Simulation summary

Crystal; Symmetry; System; Functional; Result
GeSi3; P3m1; -; r2SCAN; lowest zone-centre optic mode frequency (negative when imaginary) 69.59 cm⁻¹
CdMgSSe; Pmm2; -2% biaxial strain in the (001) plane; PBEsol; "lowest zone-centre optic mode frequency (negative when imaginary) 58.27 cm⁻¹; ⟨ε∞⟩ 5.520"
Pb3ZnS2Se2; Cm; -; MACE-MPA-0 (machine-learned potential); lowest zone-centre optic mode frequency (negative when imaginary) 20.97 cm⁻¹
TlLiCl3; Fm-3m; -; LDA; lowest zone-centre optic mode frequency (negative when imaginary) -176.2 cm⁻¹
CdZnS2; P3m1; -; PET-OMat-S (machine-learned potential); lowest zone-centre optic mode frequency (negative when imaginary) 55.57 cm⁻¹
MgAl3B8; Pmmm; +3.6% biaxial strain in the (001) plane; PET-MAD-S 1.6 (machine-learned potential); lowest zone-centre optic mode frequency (negative when imaginary) 181.0 cm⁻¹
MgAl2O4; Imma; -; PET-OMat-S (machine-learned potential); lowest zone-centre optic mode frequency (negative when imaginary) 225.2 cm⁻¹
Y2Sc5InN8; P4/mmm; -; PBEsol; lowest zone-centre optic mode frequency (negative when imaginary) 40.95 cm⁻¹